With r2SCAN, we obtain for In₃₂B in Pm3̄m (NM calculation) an E_form of 0.06 eV/atom. Calculations on the (010) surface of Hg2TeS in Cm with r2SCAN+rVV10 yield a surface energy of 0.27 J m⁻². Calculations on Cu₈Ga in I4/mmm with r2SCAN+rVV10 yield an average volume per atom of 11.6 Å^3/atom. With r2SCAN, we obtain for a Be interstitial in Zr₄SiN₂ in Cmcm a binding energy of an extra beryllium atom to the host lattice of -3.16 eV, a ΔV_rel(Be_i) of 9.7 Å^3 and a total magnetic moment of the cell with one extra Be atom relative to the pristine cell of 0.00 μ_B. With r2SCAN, we obtain for a neutral N vacancy in La3SbN2 in P-3m1 a net magnetic moment of the vacancy supercell relative to the pristine supercell of 0.00 μ_B. Calculations on the (130) face of Ti₃SbN in Cmcm with r2SCAN yield an electron work function of 3.90 eV. Calculations on InAsSe in Pnma with HSE06 with spin-orbit coupling where it matters, averaged at 300 K, over all directions yield an average hole effective mass (HSE06) of 0.59 mₑ. With r2SCAN, we obtain for the (001) surface of WMoSi4 in P4/mmm a surface energy of 2.58 J m⁻². With HSE06, we obtain for ZnAlON in P3m1 an E_form of -1.57 eV/atom. Calculations on CaLa₄Si₃O₁₃ in P6₃ with the study of doping limits (r2SCAN, against HSE06's band edges) yield an E_CBM − E_pin for n-type doping of 1.21 eV. With PBEsol, we obtain for a neutral O vacancy in LiBa3Ir2O9 in P63/mmc (O-rich) a formation enthalpy of 2.59 eV. Calculations on Co₂TaAl in Fm3̄m with r2SCAN yield a mass per unit volume of 10.42 g/cm^3, a formation energy ΔE_cp relative to the most competing phases of -102 meV/atom, an energy of cohesion of 5.75 eV/atom and a total density of states (TDOS) at E_F of 0.19 per eV per atom. With r2SCAN, we obtain for Mg₂TiIr₃ in P3̄m1 a magnetic moment per atom of 0.00 μB per atom. With the study of a defect (r2SCAN, against HSE06's band edges), we obtain for an Ag-on-Ca substitution in antiperovskite Ca₃SnO a ΔE_f of the defect at midgap under optimal growth conditions for its formation of 1.19 eV. Calculations on Al₂₄RuB₇N₃₂ in P1 with r2SCAN yield an average volume per atom of 9.7 Å^3/atom. Calculations on Tm5IrSb2 in Pbam with r2SCAN+rVV10 yield a mass per unit volume of 10.44 g/cm^3, a formation energy ΔE_cp relative to the most competing phases of 32 meV/atom and a total density of states (TDOS) at E_F of 0.30 per eV per atom. With PBEsol, we obtain for Y₅CS₄ in I4/m a magnetic moment per atom of 0.00 μB per atom. With r2SCAN, averaged at 300 K, over all directions, we obtain for TlTbSe₂ in R3̄m an avg. m_h* of 0.28 mₑ. With r2SCAN, we obtain for Ca₂Co₃O₈ in C2/m an elongation ratio of the Wulff shape of 1.16, a flatness of the minimum-surface-energy crystal shape of 1.112, a percentage of total facet area from the dominant form in the equilibrium morphology of 32 %, a mean surface energy of the equilibrium morphology of 1.02 J m⁻², an energy of formation of a 5 nm nanocrystal of -1.758 eV/atom and a sphericity (Wulff construction) of 0.92. Calculations on KScO₂ in R3̄m with HSE06 yield an E_form of -2.86 eV/atom. Calculations on Mn3Fe2Si3 in P63/mcm with r2SCAN yield an E_form of -0.36 eV/atom. With HSE06, we obtain for NiIn₈Ga₇Sb₁₆ in Fmm2 a computed bandgap of 0.00 eV. Calculations on the (100) face of Ge₂VO₆ in C2/c with r2SCAN yield a surface energy of 0.46 J m⁻². Calculations on the (310) face of Mo₃Zn₂N in P4₁32 with r2SCAN yield an electron work function of 4.46 eV. Calculations on YIn₃S₆ in P2₁/m with DD-r2SCANH with spin-orbit coupling yield a computed bandgap of 2.37 eV. With r2SCAN, we obtain for ZnSc₃Zr₅N₈ in R3m (NM calculation) an average volume per atom of 12.0 Å^3/atom. Calculations on Ta₂Se in P4/nmm with optB86b-vdW yield an energy barrier for interlayer sliding of 7.60 meV Å⁻² and a barrier height for layer gliding (at the higher-barrier gap where there are two) of 7.60 meV Å⁻². Calculations on TaWB in Cmcm with r2SCAN yield a shear modulus of 167 GPa and a Young's modulus of elasticity of 421 GPa. With r2SCAN+rVV10, we obtain for HgZn₃S₄ in I4̄2m an average volume per atom of 20.7 Å^3/atom. With PBEsol, we obtain for InHf6N3 in P21/m a shear modulus of 78 GPa and a Young's modulus of elasticity of 203 GPa. Calculations on the (101̄) face of La₃CoGe₃ in C2/m (NM calculation) with PBEsol yield a surface energy of 0.99 J m⁻². Calculations on Y₂IrGa₃ in Cm with r2SCAN+rVV10 yield a bulk modulus K of 101 GPa.